Calculated properties

Q: What does DD-RSH-CAM give for a substitutional Rh impurity at the Hf site (Rh_Hf) in monoclinic hafnium oxide (P21/c, #14)?
A: The zero phonon line (electron capture at charge 0) is 4.52 eV, the relaxation energy (electron capture at charge 0) is 0.89 eV, the mean phonon energy (electron capture at charge 0) is 74 meV, the lower bound on the Huang Rhys factor (electron capture at charge 0) is 12.0, the classical barrier to nonradiative capture (electron capture at charge 0) is 3.69 eV and the emission peak if radiative (electron capture at charge 0) is 3.63 eV.

Task: estimate the DD-RSH-CAM result for the Ta interstitial (Ta_i) in calcium fluoride (Fm-3m, #225) (remark: a lower state may be missing; this method missed its lab check on levels).
Answer: zero phonon line (hole capture at charge +3) 6.75 eV, relaxation energy (hole capture at charge +3) 2.20 eV, mean phonon energy (hole capture at charge +3) 52 meV, lower bound on the Huang Rhys factor (hole capture at charge +3) 42.3, classical barrier to nonradiative capture (hole capture at charge +3) 2.35 eV and emission peak if radiative (hole capture at charge +3) 4.55 eV